| formula | symmetry | case | theory | result | expt. |
|---|---|---|---|---|---|
| cubic Ni₂AgSn | Fm-3m | +3.6% equibiaxial strain in (110) | PBEsol | theoretical density 9.758 g/cc; mean distance to the closest neighbouring atom 2.602 Å; shortest Ag–X distance (X in the first shell) 2.630 Å; d_max from Ag to its first coordination shell 2.713 Å; strain along the (110) plane normal -3.286 % | - |
| hexagonal SnC₃ | P-6m2 | - | PBE+D3(BJ) | theoretical density 4.125 g/cc; mean distance to the closest neighbouring atom 1.870 Å; lattice parameter along the a axis 3.239 Å; unit cell dimension c 6.855 Å; average distance from the Sn site to its 3 nearest neighbors 1.870 Å | - |
| cubic Ba₂MnMoO₆ | Fm-3m | +1.5% equibiaxial strain in (001) | PBEsol | theoretical density 6.651 g/cc; mean distance to the closest neighbouring atom 2.132 Å; shortest Mn–X distance (X in the first shell) 1.968 Å; d_max from Mn to its first coordination shell 2.117 Å; strain along the (001) plane normal -2.084 % | - |
| orthorhombic LaBi₂ | Cmce | - | PBEsol | theoretical density 9.701 g/cc; mean distance to the closest neighbouring atom 3.193 Å; lattice parameter along the a axis 6.551 Å; cell parameter along the b axis 6.451 Å; unit cell dimension c 18.04 Å; average distance from the La site to its 9 nearest neighbors 3.405 Å | - |
| rhombohedral palladium(II) bromide (PdBr₂) | R-3m | - | rev-vdW-DF2 | theoretical density 6.201 g/cc; mean distance to the closest neighbouring atom 2.646 Å; lattice parameter along the a axis 3.808 Å; unit cell dimension c 17.03 Å; average distance from the Pd site to its 6 nearest neighbors 2.646 Å | PdBr2 (monoclinic, P21/c): density = 5.173 g/cm³ (289 K) |
| Na6SiSe | P-6m2 | - | PBEsol | theoretical density 1.942 g/cc; mean distance to the closest neighbouring atom 2.922 Å; lattice parameter along the a axis 5.139 Å; unit cell dimension c 9.159 Å; average distance from the Si site to its 11 nearest neighbors 3.136 Å | - |
| trigonal CdHgSeTe | P3m1 | - | PBE | theoretical density 6.453 g/cc; mean distance to the closest neighbouring atom 2.739 Å; lattice parameter along the a axis 4.555 Å; unit cell dimension c 7.441 Å; average distance from the Hg site to its 4 nearest neighbors 2.788 Å | - |
| defect chalcopyrite mercury gallium telluride | - | - | r2SCAN | theoretical density 6.167 g/cc; mean distance to the closest neighbouring atom 2.670 Å; lattice parameter along the a axis 6.208 Å; unit cell dimension c 11.88 Å; average distance from the Te site to its 3 nearest neighbors 2.711 Å | density = 6.42 g/cm³ (tetragonal defect chalcopyrite type, directly measured density), a = 6.025 Å (tetragonal defect chalcopyrite type) |
| BiScSe2Te | R3m | - | PBE+D3(BJ) | theoretical density 6.483 g/cc; mean distance to the closest neighbouring atom 2.791 Å; lattice parameter along the a axis 4.068 Å; unit cell dimension c 28.93 Å; average distance from the Sc site to its 6 nearest neighbors 2.827 Å | - |
| B2 titanium aluminide | - | - | PBE | theoretical density 3.846 g/cc; mean distance to the closest neighbouring atom 2.758 Å; lattice parameter along the a axis 3.185 Å; shortest interatomic distance involving Al 2.758 Å | TiAl (P4/mmm): density = 3.9 g/cm³ |
| tetragonal Cr₂OSe | P-4m2 | (100)-layered antiferromagnetic order | LDA | theoretical density 5.683 g/cc; mean distance to the closest neighbouring atom 2.015 Å | - |
| cubic HfO2 | Fm-3m | - | PBE | theoretical density 10.57 g/cc; mean distance to the closest neighbouring atom 2.206 Å; lattice parameter along the a axis 5.096 Å; average distance from the Hf site to its 8 nearest neighbors 2.206 Å | density = 10.3 g/cm³ (fluorite, high-temperature phase), a = 5.11 Å (cubic) |
| hexagonal KYMn₂O₆ | P-6m2 | - | PBE | theoretical density 4.639 g/cc; mean distance to the closest neighbouring atom 2.058 Å; lattice parameter along the a axis 5.338 Å; unit cell dimension c 4.843 Å; average distance from the K site to its 12 nearest neighbors 2.794 Å | - |
| VZn3 | Pm-3m | -3% biaxial strain in the (001) plane | PBE | theoretical density 7.590 g/cc; mean distance to the closest neighbouring atom 2.623 Å; shortest V–X distance (X in the first shell) 2.623 Å; d_max from V to its first coordination shell 2.701 Å; strain along the (001) plane normal 2.725 % | - |
| cubic K₂CuMnF₆ | Fm-3m | - | PBEsol | theoretical density 3.825 g/cc; mean distance to the closest neighbouring atom 2.179 Å; lattice parameter along the a axis 8.140 Å; average distance from the Cu site to its 6 nearest neighbors 2.077 Å | - |
| W2O3Te3 | Cmm2 | - | PBEsol | theoretical density 5.631 g/cc; mean distance to the closest neighbouring atom 2.112 Å; lattice parameter along the a axis 6.996 Å; cell parameter along the b axis 10.36 Å; unit cell dimension c 6.498 Å; mean distance between the Te site and its first-shell neighbors 2.677 Å | - |
| cubic Ba₂BiTaO₆ | - | +0.8% equibiaxial strain in (001) | PBE | theoretical density 7.639 g/cc; mean distance to the closest neighbouring atom 2.253 Å; shortest Ta–X distance (X in the first shell) 1.997 Å; d_max from Ta to its first coordination shell 2.013 Å; strain along the (001) plane normal -0.411 % | - |
| rhombohedral calcium chloride (CaCl₂) | R-3m | - | rev-vdW-DF2 | theoretical density 2.250 g/cc; mean distance to the closest neighbouring atom 2.747 Å; lattice parameter along the a axis 4.106 Å; unit cell dimension c 16.83 Å; average distance from the Ca site to its 6 nearest neighbors 2.747 Å | CaCl2 (Pnnm): density = 2.154 g/cm³ |
| hexagonal Sc₂Tl | P6₃/mmc | - | PBE | theoretical density 6.973 g/cc; mean distance to the closest neighbouring atom 3.001 Å; lattice parameter along the a axis 5.071 Å; unit cell dimension c 6.295 Å; average distance from the Tl site to its 11 nearest neighbors 3.184 Å | - |
| trigonal Sn₂Ge₅Pb | P3m1 | - | r2SCAN | theoretical density 6.008 g/cc; mean distance to the closest neighbouring atom 2.590 Å; lattice parameter along the a axis 4.247 Å; unit cell dimension c 14.29 Å; average distance from the Pb site to its 4 nearest neighbors 2.798 Å | - |
| cubic LiZnAuSn | F-43m | - | r2SCAN | theoretical density 9.233 g/cc; mean distance to the closest neighbouring atom 2.830 Å; lattice parameter along the a axis 6.535 Å; average distance from the Zn site to its 8 nearest neighbors 2.830 Å | - |
| tetragonal Cu₅Co₄Ni | P4/mmm | - | PBEsol | theoretical density 9.346 g/cc; mean distance to the closest neighbouring atom 2.414 Å; lattice parameter along the a axis 2.809 Å; unit cell dimension c 13.78 Å; average distance from the Cu site to its 8 nearest neighbors 2.418 Å | - |
| VTa2N3 | P-6m2 | - | PBEsol | theoretical density 12.60 g/cc; mean distance to the closest neighbouring atom 2.154 Å; lattice parameter along the a axis 2.875 Å; unit cell dimension c 8.374 Å; average distance from the Ta site to its 6 nearest neighbors 2.199 Å | - |
| trigonal cadmium phosphide (Cd₃P₂) | P-3m1 | - | r2SCAN | theoretical density 6.162 g/cc; mean distance to the closest neighbouring atom 2.682 Å; lattice parameter along the a axis 4.233 Å; unit cell dimension c 6.932 Å; mean distance between the Cd site and its first-shell neighbors 2.775 Å | Cd3P2 (tetragonal Zn3P2 type, P42/nmc): density = 5.6 g/cm³ (X-ray) |